{"formula": "tetragonal scheelite BiVO₄", "case": "(001) surface plane, 11.6 Å thick film", "xc": "PBEsol", "specific surface energy [J m-2]": 0.44}
{"formula": "YN", "case": "(001) film, about 12 Å thick, with Sc for the outermost Y", "xc": "PBE", "vacuum work function [eV]": 4.14}
{"formula": "ordered AlP₀.₅As₀.₅", "sg": "R3m, no. 160", "case": "(112̄0) surface plane, 3.9 Å thick film", "xc": "HSE03", "calculated smallest direct gap [eV]": 2.743}
{"formula": "marcasite-type NiAs₂", "case": "(010) surface plane, 14.4 Å thick film", "xc": "PBEsol", "vacuum work function [eV]": 4.88}
{"formula": "rock salt ScN", "sg": "Fm3̄m, no. 225", "case": "O incorporated on the N sublattice, 1/16 substitution", "xc": "PBEsol", "ΔE_sub [eV]": -3.14}
{"formula": "CdHgSeTe", "sg": "P3m1, no. 156", "case": "(112̄0) surface plane, 4.5 Å thick film", "xc": "PBE", "electron affinity (EA) [eV]": 3.69}
{"formula": "ordered K₀.₂Na₀.₈Cl", "sg": "Immm, no. 71", "case": "neutral missing Na atom (site 1 of 2), periodic cell with 30 atoms", "xc": "PBEsol", "remark": "doubtful: the moment doesn't fit the electron count, so bands are partly filled on this k-mesh", "calculated width of the largest electronic gap close to EF [eV]": 5.041, "calculated energy gap between occupied and unoccupied states [eV]": 0.000}
{"formula": "LiMg5", "sg": "P-62m", "xc": "r²SCAN", "remark": "doubtful: it includes the strain energy of another functional's geometry", "mixing enthalpy (reference states: Mg and Li, both in space group P63/mmc) [meV per atom]": -24.43}